DFT results

Task: estimate the r²SCAN result for a neutral N vacancy (site 2 of 5) in GaAl7N8 (Fmm2) (64-atom cell, from the pure elements).
Answer: defect formation enthalpy ΔH_f 4.91 eV

Task: estimate the PET-OMat-S (machine-learned potential) result for a neutral Si-on-W antisite in WTi2Si2C5 (R3m) (40-atom cell, from the pure elements).
Answer: defect formation enthalpy ΔH_f -0.54 eV